DFT results

clean copper (100) surface, ordered monolayer of the carboxylic acid C5H10O2 (R-COOH → RCOO* + ½ H2, R = butyl), 5.26 molecules per square nanometre, with 2 in the computational cell
functional: BEEF-vdW on rev-vdW-DF2 geometries
remark: not checked against measurements
average reaction energy per adsorbate (uncoated surface and gas as reference, negative = favourable): -0.81 eV
work function of the surface without the monolayer: 4.74 eV